First-principles data

Q: What does HSE06 give for orthorhombic perovskite BiInO3 in #33?
A: The theoretical smallest valence-to-conduction band separation at the same k-point is 4.30 eV, the theoretical fundamental gap including spin–orbit effects is 3.75 eV and the theoretical minimum vertical band gap in the presence of SOC is 3.84 eV.

Task: estimate the HSE06 result for Cs3Ag2Br2Cl3 in I4/mmm.
Answer: theoretical smallest valence-to-conduction band separation at the same k-point 3.98 eV and theoretical fundamental gap including spin–orbit effects 3.10 eV

Task: estimate the HSE06 result for Am(CO3)F in P-62m.
Answer: theoretical smallest valence-to-conduction band separation at the same k-point 3.37 eV

Q: What does HSE06 give for C14H14B2CuN2O8S4 in #2?
A: The theoretical smallest valence-to-conduction band separation at the same k-point is 2.16 eV.

Q: What does HSE06 give for C10H6Br4Cl2HgN2 in P-4b2?
A: The theoretical smallest valence-to-conduction band separation at the same k-point is 4.38 eV, the theoretical fundamental gap including spin–orbit effects is 4.13 eV and the theoretical minimum vertical band gap in the presence of SOC is 4.33 eV.

Task: estimate the HSE06 result for the cesium calcium zinc sulfide Cs2CaZn2S4 in #12.
Answer: theoretical smallest valence-to-conduction band separation at the same k-point 3.71 eV and theoretical fundamental gap including spin–orbit effects 3.70 eV

Task: estimate the r2SCAN result for Ba2NpO3N in Immm.
Answer: theoretical smallest valence-to-conduction band separation at the same k-point 0.96 eV and theoretical fundamental gap including spin–orbit effects 0.49 eV

Q: What does HSE06 give for the europium palladium fluoride EuPdF6 in #148?
A: The theoretical smallest valence-to-conduction band separation at the same k-point is 2.34 eV.